Task: estimate the r²SCAN on r²SCAN+rVV10 geometries result for a surface N atom (bonded to 2 H and Si, and to Ru of the adsorbate; donating an H bond to N; 0.1 Å above the adsorbate-free surface's top heavy atom) beside the adsorbed product of the step Ru(dmbd)(CO)3 → Ru(dmbd)(CO)2* + CO (dmbd = 2,3-dimethylbutadiene) on (0001)-oriented β-Si$_3$N$_4$ with surface concentrations of 6.0 × 10¹⁴ NH$_2$/cm² and 6.0 × 10¹⁴ NH/cm² (areal coverage of 0.67 per square nanometer) (remark: the product may have lower forms).
Answer: Q$_{Bader}$ of N (ground state) -1.54 e and Bader charge of N with the core hole (hole charge included) -1.42 e

Task: estimate the r²SCAN on r²SCAN+rVV10 geometries result for an N atom (in C6H19N3Sb; bonded to 2 C and Sb) of reacted Sb(NMe2)3 (turned into C6H19N3Sb (with H from the slab, on O)) on α-cristobalite SiO2(101) with 4.9 single silanols per nm² (coverage 0.61 per nm²) (remark: other products may be lower).
Answer: Q$_{Bader}$ of N (ground state) -1.30 e

Task: estimate the r2SCAN meta-GGA result for a N-site vacancy complexed with a H interstitial defect in wurtzite aluminum nitride (defect charge of -2) (remark: the vacancy's electrons may be shared out unevenly).
Answer: Bader charge of one N atom 3.4 Å from the defect center (lower value of the 2 types at that distance) -2.45 e, Bader charge of one N atom 3.4 Å from the defect center (higher value of the 2 types at that distance) -2.39 e, q$_{Bader}$(Al) averaged over 2 atoms 3.5 Å from the defect center 2.40 e, Bader partial charge q on one nitrogen atom lying 3.6 Å from the defect center -2.43 e, Bader partial charge q on one nitrogen atom lying 3.8 Å from the defect center -2.40 e and Bader partial charge q on one nitrogen atom lying 3.9 Å from the defect center -2.41 e